Simulation summary

An O atom (bonded to 2 In and 2 Zn; 2.72 Å from the defect) at two interstitial H from a split H2 (charge 0; as one H on metal and a hydroxyl; the metals nearest to either H are Zn at 1.6 Å, Zn at 2.4 Å, Zn at 2.4 Å, Zn at 2.5 Å and In at 2.6 Å) in amorphous In-Zn mixed oxide with a molar In-to-Zn ratio of 1:2 was studied in r2SCAN (remark: not checked against measurements; a learned potential made the glass; with the core hole its sign may differ), where its initial-state O 1s binding-energy shift (relative to its element's mean in the defect-free film) equals -0.38 eV and its initial-state O 1s binding-energy shift (relative to the same atom without the defect) equals -0.03 eV.

Within r2SCAN+rVV10, the band of the C-C stretch of CH3 bonded to C (2 modes per cell) at the reacting site after the step ZnEt2 → ZnEt* + Et* on Ru(0001) covered by a quarter monolayer of hcp-hollow O in a (2×2) structure (1.0 nm² cell) (remark: the product may have lower forms) is found to have a mean length of the stretching bonds of 1.521 Å and a Cartesian force constant between the bond's two atoms (along the bond) of 18.4 eV/Å².